With PBE0-D3(BJ)/SMD//B3LYP-D4, we obtain for aqueous Si–N cleavage in a silicon nitride cluster model (ring Si(OH)2NH(SiH2NH)3, site Si(OH)2-NH, etchant HF) (1 M etchant, 3 more waters treated explicitly, associative channel, distinct from the lowest-lying path found) (remark: this method missed its lab check; ωB97M-V's Si-N barriers are far below those from measured etch rates) a Δ‡G at 25 °C (greatest increase from the reactants or any preceding local minimum) of 57.3 kJ mol⁻¹.
With LC-ωPBE-D3(BJ)/SMD//B3LYP-D4, we obtain for the aqueous cleavage of the Ge-O bond of Ge(OH)2F-OSiH3 (a cluster model of SiGe's oxide) by H2O2 (keeping its O-O bond) (3 additional explicit water molecules, 1 M etchant, associative mechanism) (remark: this method missed its lab check) a Δ‡G at 25 °C (greatest increase from the reactants or any preceding local minimum) of 58.0 kJ mol⁻¹ and a base-10 logarithm of the per-bond Eyring rate in s⁻¹ at 25 °C and an etchant concentration of 1 mol L⁻¹ of 2.6.
Calculations on aqueous Si–N hydrolysis of the Si(NH2)2F-NHSiH3 cluster model of SiN_x with water as the attacking species (competing associative path, not the lowest found, 6 extra explicit waters, pure water) with ωB97M-V/SMD//B3LYP-D4 (remark: this method missed its lab check; ωB97M-V's Si-N barriers are far below those from measured etch rates) yield a Δ‡G at 25 °C (greatest increase from the reactants or any preceding local minimum) of 64.9 kJ mol⁻¹.
Calculations on the wet-etch reaction in which HF in water breaks the Si-Si bond of silicon modeled as a Si(OH)3-SiH3 cluster (4 additional explicit water molecules, 1 M etchant, associative mechanism) with r2SCAN-D4/SMD//B3LYP-D4 (remark: this method missed its lab check) yield a Δ‡G at 25 °C (greatest increase from the reactants or any preceding local minimum) of 63.6 kJ mol⁻¹ and a base-10 logarithm of the per-bond Eyring rate in s⁻¹ at 25 °C and an etchant concentration of 1 mol L⁻¹ of 1.7.
With PBE0-D3(BJ)/SMD//B3LYP-D4, we obtain for the aqueous oxidation of the Ge-H bond of GeF3-H by HO2⁻ (3 further explicit waters, etchant at 1 mol/L, multistep oxidation) (remark: this method missed its lab check; ωB97M-V's barriers for Ge and SiGe are far above those from measured etch rates) a Gibbs free energy of activation ΔG‡ at 25 °C for the greatest climb from the reactants or any previously reached minimum (whether or not on the path) of 103.7 kJ mol⁻¹ and a base-10 logarithm of the per-bond Eyring rate in s⁻¹ at 25 °C and an etchant concentration of 1 mol L⁻¹ of -5.4.
With ωB97M-V/SMD//B3LYP-D4, we obtain for the reaction of H2SO4 with Si(OSiH3)(OH)2–OSiH3 (model compound for SiO2) that cleaves the Si–O linkage in aqueous solution (associative mechanism, 3 additional explicit waters, preformed etchant complex at 1 mol/L) (remark: this method missed its lab check) a Δ‡G at 25 °C (greatest increase from the reactants or any preceding local minimum) of 70.3 kJ mol⁻¹ and a log10 of the pseudo-first-order Eyring rate constant per bond in s⁻¹ at 25 °C and 1 mol/L preassociated etchant of 0.5.
Calculations on the aqueous oxidation of the Si-Si bond of Si(OH)3-SiH3 (a cluster model of silicon) by peracetic acid with HF (1 mol dm⁻³ preassociated etchant, 3 further water molecules treated explicitly, oxidation in more than one elementary step) with LC-ωPBE-D3(BJ)/SMD//B3LYP-D4 (remark: this method missed its lab check) yield a Δ‡G at 25 °C (greatest increase from the reactants or any preceding local minimum) of 93.3 kJ mol⁻¹ and a log10 of the pseudo-first-order Eyring rate constant per bond in s⁻¹ at 25 °C and 1 mol/L preassociated etchant of -3.5.
Calculations on acid hydrolysis of the Ga–O bond in the Ga2O3 cluster model Ga(OH)2(H2O)-OGa(OH)2(H2O) by aqueous H3O⁺ (with 3 extra water molecules treated explicitly, 1 mol L⁻¹ etchant, via hydrolysis) with r2SCAN-D4/SMD//B3LYP-D4 (remark: this method missed its lab check; the metal has fewer neighbors than in many solids, so may react far more easily than its film; the metal may hold too few waters; ωB97M-V's barriers on metals are below measured ones; forms with a further bridge, which can be much lower, were left out) yield a Δ‡G at 25 °C (greatest increase from the reactants or any preceding local minimum) of 35.1 kJ mol⁻¹ and a base-10 logarithm of the per-bond Eyring rate in s⁻¹ at 25 °C and an etchant concentration of 1 mol L⁻¹ of 6.6.
With ωB97M-V/SMD//B3LYP-D4, we obtain for the H3PO4-aided aqueous reaction of water with the SiO2 model cluster Si(OSiH3)2(OCH3)-OSiH3 that breaks the Si–O bond (1 M etchant, 3 more waters treated explicitly, associative channel, distinct from the lowest-lying path found) (remark: this method missed its lab check) a Δ‡G at 25 °C (greatest increase from the reactants or any preceding local minimum) of 120.5 kJ mol⁻¹.
With r2SCAN-D4/SMD//B3LYP-D4, we obtain for Si-N hydrolysis in Si(NHSiH3)(OSiH3)(OH)-NHSiH3 (SiON cluster model, aqueous, H3PO4-assisted) (3 additional explicit water molecules, 1 M etchant, associative mechanism) (remark: this method missed its lab check; ωB97M-V's Si-N barriers are far below those from measured etch rates) a Δ‡G at 25 °C (greatest increase from the reactants or any preceding local minimum) of 47.9 kJ mol⁻¹ and a base-10 logarithm of the per-bond Eyring rate in s⁻¹ at 25 °C and an etchant concentration of 1 mol L⁻¹ of 4.4.
Calculations on the reaction in which aqueous acid, as H3O⁺, hydrolyzes the Zr–N bond of a Zr(OH)3-NHZr(OH)3 cluster mimicking an oxidized zirconium nitride surface (with 3 extra water molecules treated explicitly, 1 mol L⁻¹ etchant, via hydrolysis) with ωB97M-V/C-PCM//B3LYP-D4 (remark: this method missed its lab check; rough, as its top isn't a saddle; the metal has fewer neighbors than in many solids, so may react far more easily than its film; the metal may hold too few waters; ωB97M-V's barriers on metals are below measured ones; forms with a further bridge, which can be much lower, were left out) yield a Δ‡G at 25 °C (greatest increase from the reactants or any preceding local minimum) of 63.3 kJ mol⁻¹ and a base-10 logarithm of the per-bond Eyring rate in s⁻¹ at 25 °C and an etchant concentration of 1 mol L⁻¹ of 1.7.
Calculations on Si-N bond scission by aqueous H3PO4 in Si(NH2)F2-NHSiH3 (a model cluster for Si3N4) (3 additional explicit water molecules, 1 M etchant, associative mechanism) with ωB97M-V/SMD//B3LYP-D4 (remark: this method missed its lab check; probably overstates the barrier, as another protonated group would leave first; ωB97M-V's Si-N barriers are far below those from measured etch rates) yield a Δ‡G at 25 °C (greatest increase from the reactants or any preceding local minimum) of 40.2 kJ mol⁻¹ and a base-10 logarithm of the per-bond Eyring rate in s⁻¹ at 25 °C and an etchant concentration of 1 mol L⁻¹ of 5.8.
With r2SCAN-D4/SMD//B3LYP-D4, we obtain for the aqueous cleavage of the Si-Cl bond of Si(SiH3)3-Cl (a cluster model of silicon after a halogen's etch) by HO2⁻ (keeping its O-O bond) (1 M etchant, 3 more waters treated explicitly, associative channel, distinct from the lowest-lying path found) (remark: this method missed its lab check; rough, as a constrained structure stands in for a saddle) a Δ‡G at 25 °C (greatest increase from the reactants or any preceding local minimum) of 38.8 kJ mol⁻¹.
With DLPNO-CCSD(T)/CBS//B3LYP-D4 plus ωB97M-V/SMD solvation, we obtain for HF attack on SiF3-CH2SiH3 (a cluster representing SiC or SiCO) in water leading to Si–C cleavage (3 additional explicit water molecules, 1 M etchant, associative mechanism) (remark: this method missed its lab check) a Δ‡G at 25 °C (greatest increase from the reactants or any preceding local minimum) of 152.5 kJ mol⁻¹ and a base-10 logarithm of the per-bond Eyring rate in s⁻¹ at 25 °C and an etchant concentration of 1 mol L⁻¹ of -13.9.
Calculations on the aqueous cleavage of the Si-N bond of SiH(NH2)2-NHSiH3 (a cluster model of hydrogen-rich nitride or polysilazane) by H3PO4 (3 further explicit waters, etchant at 1 mol/L, associative path) with LC-ωPBE-D3(BJ)/SMD//B3LYP-D4 (remark: this method missed its lab check; probably overstates the barrier, as another protonated group would leave first; ωB97M-V's Si-N barriers are far below those from measured etch rates) yield a Δ‡G at 25 °C (greatest increase from the reactants or any preceding local minimum) of 23.7 kJ mol⁻¹ and a base-10 logarithm of the per-bond Eyring rate in s⁻¹ at 25 °C and an etchant concentration of 1 mol L⁻¹ of 8.6.
With ωB97M-V/SMD//B3LYP-D4, we obtain for the aqueous cleavage of the Ge-O bond of Ge(OH)3-OH by H2O2 (keeping its O-O bond) (3 additional explicit water molecules, 1 M etchant, associative mechanism) (remark: this method missed its lab check) a Δ‡G at 25 °C (greatest increase from the reactants or any preceding local minimum) of 66.6 kJ mol⁻¹, a base-10 logarithm of the per-bond Eyring rate in s⁻¹ at 25 °C and an etchant concentration of 1 mol L⁻¹ of 1.1 and a log k2 (Eyring, per bond, k2 in M⁻¹ s⁻¹, 25 °C, infinite dilution) of 1.1.
With LC-ωPBE-D3(BJ)/SMD//B3LYP-D4, we obtain for aqueous-phase scission of the zirconium–oxygen bond in Zr(OH)3-OZr(OH)3 (a molecular model for ZrO2) by the H2PO4⁻ ion (extra explicit H2O: 3, etchant: 1 mol/L, path: alternative to lowest found, mechanism: metal binds incoming group first) (remark: this method missed its lab check; the metal has fewer neighbors than in many solids, so may react far more easily than its film; the metal may hold too few waters; ωB97M-V's barriers on metals are below measured ones; forms with a further bridge, which can be much lower, were left out) a Δ‡G at 25 °C (greatest increase from the reactants or any preceding local minimum) of 56.4 kJ mol⁻¹.
Calculations on the aqueous cleavage of the Si-Si bond of Si(SiH3)(OH)2-SiH3 (a cluster model of silicon) by water (helped by H3PO4) (3 further explicit waters, etchant at 1 mol/L, an alternative to the lowest path found, associative path) with ωB97M-V/SMD//B3LYP-D4 (remark: this method missed its lab check) yield a Δ‡G at 25 °C (greatest increase from the reactants or any preceding local minimum) of 96.0 kJ mol⁻¹.
With r2SCAN-D4/SMD//B3LYP-D4, we obtain for the aqueous cleavage of the B-N bond of B(OH)2-NHB(NH2)2 (a cluster model of boron nitride) by water (microsolvated by 3 additional waters, in pure water, associative channel) (remark: this method missed its lab check) a Δ‡G at 25 °C (greatest increase from the reactants or any preceding local minimum) of 69.0 kJ mol⁻¹ and a log10 of the pseudo-first-order Eyring rate constant per bond in s⁻¹ at 25 °C in pure water of 0.7.
With LC-ωPBE-D3(BJ)/SMD//B3LYP-D4, we obtain for the aqueous cleavage of the Si-N bond of Si(OH)-NH at a corner of the cage Si4(NH)6, whose other corners bear H (a cluster model of silicon nitride) by F⁻ (3 further explicit waters, etchant at 1 mol/L, an alternative to the lowest path found, associative path) (remark: this method missed its lab check; ωB97M-V's Si-N barriers are far below those from measured etch rates) a Δ‡G at 25 °C (greatest increase from the reactants or any preceding local minimum) of 53.7 kJ mol⁻¹.
Calculations on the aqueous cleavage of the Si-O bond of SiF3-OSi(OSiH3)3 (a cluster model of SiO2) by F⁻ (3 further explicit waters, etchant at 1 mol/L, a second alternative to the lowest path found, associative path) with ωB97M-V/C-PCM//B3LYP-D4 (remark: this method missed its lab check; rough, as a constrained structure stands in for a saddle) yield a Δ‡G at 25 °C (greatest increase from the reactants or any preceding local minimum) of 41.1 kJ mol⁻¹.
Calculations on HO2⁻-mediated Si–H bond oxidation of the Si model cluster SiH(SiH3)2–H in water (1 further explicit water, etchant at 1 mol/L, multistep oxidation) with ωB97M-V/C-PCM//B3LYP-D4 (remark: this method missed its lab check; probably too high, as this functional overestimates saddles with a long O-O bond; with so few waters the separated reactants lie too high, so the etchant seems too reactive) yield a Δ‡G at 25 °C (greatest increase from the reactants or any preceding local minimum) of 62.5 kJ mol⁻¹ and a base-10 logarithm of the per-bond Eyring rate in s⁻¹ at 25 °C and an etchant concentration of 1 mol L⁻¹ of 1.8.
Calculations on the reaction of the F⁻ anion with the silicon nitride model compound Si(OH)3-NH2 to break the Si–N bond under aqueous conditions (1 M etchant, 4 more waters treated explicitly, associative channel, distinct from the lowest-lying path found) with PBE0-D3(BJ)/SMD//B3LYP-D4 (remark: this method missed its lab check; ωB97M-V's Si-N barriers are far below those from measured etch rates) yield a Δ‡G at 25 °C (greatest increase from the reactants or any preceding local minimum) of 46.6 kJ mol⁻¹.
With LC-ωPBE-D3(BJ)/SMD//B3LYP-D4, we obtain for the splitting of Si(OH)F2-OSi(OH)3 (model cluster for SiO2) at its Si–O bond by the HF2⁻ anion together with the NH4⁺ cation in aqueous medium (3 further explicit waters, etchant at 1 mol/L, its parts already together, a second alternative to the lowest path found, associative path) (remark: this method missed its lab check) a Δ‡G at 25 °C (greatest increase from the reactants or any preceding local minimum) of 41.4 kJ mol⁻¹.
With ωB97M-V/C-PCM//B3LYP-D4, we obtain for the aqueous oxidation of the Si-Si bond of SiH2-SiH2 in the ring SiH2(SiH2)5 (a cluster model of amorphous silicon) by HO2⁻ (3 further explicit waters, etchant at 1 mol/L, multistep oxidation) (remark: this method missed its lab check) a Δ‡G at 25 °C (greatest increase from the reactants or any preceding local minimum) of 42.4 kJ mol⁻¹ and a base-10 logarithm of the per-bond Eyring rate in s⁻¹ at 25 °C and an etchant concentration of 1 mol L⁻¹ of 5.4.
With r2SCAN-D4/SMD//B3LYP-D4, we obtain for the aqueous cleavage of the Si-N bond of SiH(NH2)2-NHSiH3 (a cluster model of hydrogen-rich nitride or polysilazane) by F⁻ (3 additional explicit water molecules, 1 M etchant, associative mechanism) (remark: this method missed its lab check; ωB97M-V's Si-N barriers are far below those from measured etch rates) a Δ‡G at 25 °C (greatest increase from the reactants or any preceding local minimum) of 61.3 kJ mol⁻¹ and a base-10 logarithm of the per-bond Eyring rate in s⁻¹ at 25 °C and an etchant concentration of 1 mol L⁻¹ of 2.1.
With PBE0-D3(BJ)/SMD//B3LYP-D4, we obtain for the wet-etch step in which HF in water breaks the Si-Cl bond of SiCl3-Cl (3 additional explicit water molecules, 1 M etchant, associative mechanism) (remark: this method missed its lab check) a Δ‡G at 25 °C (greatest increase from the reactants or any preceding local minimum) of 61.9 kJ mol⁻¹ and a base-10 logarithm of the per-bond Eyring rate in s⁻¹ at 25 °C and an etchant concentration of 1 mol L⁻¹ of 2.0.
With ωB97M-V/C-PCM//B3LYP-D4, we obtain for the aqueous cleavage of the Si-O bond of Si(OCH2CH3)3-OCH2CH3 by acid hydrolysis with H3O⁺ (3 further explicit waters, etchant at 1 mol/L, associative path) (remark: this method missed its lab check; probably too high, as the hydronium must stay beside the bond) a Δ‡G at 25 °C (greatest increase from the reactants or any preceding local minimum) of 74.7 kJ mol⁻¹ and a base-10 logarithm of the per-bond Eyring rate in s⁻¹ at 25 °C and an etchant concentration of 1 mol L⁻¹ of -0.3.
Calculations on aqueous silicon–silicon bond oxidation in the Si(OH)2F–SiH3 cluster model of Si with peracetic acid as the oxidizer (with 3 extra water molecules treated explicitly, 1 mol L⁻¹ etchant, oxidation via a multistep mechanism) with PBE0-D3(BJ)/SMD//B3LYP-D4 (remark: this method missed its lab check) yield a Δ‡G at 25 °C (greatest increase from the reactants or any preceding local minimum) of 51.8 kJ mol⁻¹ and a base-10 logarithm of the per-bond Eyring rate in s⁻¹ at 25 °C and an etchant concentration of 1 mol L⁻¹ of 3.7.
Calculations on the aqueous cleavage of the Si-Ge bond of SiH2(OH)-Ge(GeH3)3 (a cluster model of SiGe) by OH⁻ (3 further explicit waters, etchant at 1 mol/L, an alternative to the lowest path found, direct path with no adduct) with LC-ωPBE-D3(BJ)/SMD//B3LYP-D4 (remark: this method missed its lab check; ωB97M-V's barriers for Ge and SiGe are far above those from measured etch rates) yield a Δ‡G at 25 °C (greatest increase from the reactants or any preceding local minimum) of 66.0 kJ mol⁻¹.
With PBE0-D3(BJ)/SMD//B3LYP-D4, we obtain for the aqueous cleavage of the Ge-H bond of Ge(SiH3)2(OH)-H (a cluster model of SiGe) by HF (3 further explicit waters, etchant at 1 mol/L, an alternative to the lowest path found, direct path with no adduct) (remark: this method missed its lab check; ωB97M-V's barriers for Ge and SiGe are far above those from measured etch rates) a Δ‡G at 25 °C (greatest increase from the reactants or any preceding local minimum) of 119.5 kJ mol⁻¹.
With LC-ωPBE-D3(BJ)/SMD//B3LYP-D4, we obtain for the aqueous cleavage of the Si-Si bond of SiF-Si at a corner of a ten-atom cage cut from silicon and capped with H, as on a (111) face (a cluster model of silicon) by water (microsolvated by 3 additional waters, in pure water, associative channel) (remark: this method missed its lab check; a lower path may exist) a Δ‡G at 25 °C (greatest increase from the reactants or any preceding local minimum) of 117.9 kJ mol⁻¹ and a log10 of the pseudo-first-order Eyring rate constant per bond in s⁻¹ at 25 °C in pure water of -7.9.